Q: What does DFT (PBE) give for niobium(V) oxide in Pmm2 ((001) in-plane biaxial strain of +4.5%, no out-of-plane cell relaxation)?
A: The mean NN distance is 1.978 angstrom, the shortest bond length from O to its first coordination sphere is 1.910 angstrom and the longest O–neighbour distance in the first coordination sphere is 2.190 angstrom.

Q: What does DFT (PBE) give for a 2D form of LuTaS2Se2?
A: The mean NN distance is 2.535 angstrom, the height difference Δz between the highest and lowest atoms is 3.045 angstrom, the lattice parameter a is 3.680 angstrom, the unit-cell edge length b is 6.538 angstrom and the average Lu-site bond length (5 nearest neighbors) is 2.696 angstrom.

Q: What does DFT (PBEsol) give for BaTaO3 in Pm-3m (-3% biaxial strain in the (001) plane, other dimensions held)?
A: The mean NN distance is 2.156 angstrom, the shortest bond length from Ta to its first coordination sphere is 1.980 angstrom and the longest Ta–neighbour distance in the first coordination sphere is 2.041 angstrom.

Q: What does DFT (PBEsol) give for Ba2FeVO6 in Pmm2 (uniaxially strained by -2.4% along [100], zero transverse strain)?
A: The mean NN distance is 2.024 angstrom, the shortest bond length from V to its first coordination sphere is 1.719 angstrom and the longest V–neighbour distance in the first coordination sphere is 1.904 angstrom.

Q: What does DFT (PBEsol) give for InBPAs in P3m1 ((10-10) in-plane biaxial strain of +1.6%, no out-of-plane cell relaxation)?
A: The mean NN distance is 2.163 angstrom, the shortest bond length from In to its first coordination sphere is 2.470 angstrom and the longest In–neighbour distance in the first coordination sphere is 2.655 angstrom.

Q: What does DFT (PBEsol) give for Na2InBC2 in P-6m2 (in the unit cell of Na2GaBC2) (remark: doubtful)?
A: The mean NN distance is 2.090 angstrom and the average In-site bond length (3 nearest neighbors) is 1.828 angstrom.

Task: estimate the DFT (PBEsol) result for Pt2Ni2SiGe3 in Pm (+3.38% shear strain between [001] and [010]).
Answer: mean NN distance 2.375 angstrom, shortest bond length from Ni to its first coordination sphere 2.337 angstrom and longest Ni–neighbour distance in the first coordination sphere 3.078 angstrom

Q: What does DFT (PBEsol) give for CoNi4Pd5 in P-6m2 (in the unit cell of CoNi4Cu5)?
A: The mean NN distance is 2.461 angstrom and the average Pd-site bond length (12 nearest neighbors) is 2.478 angstrom.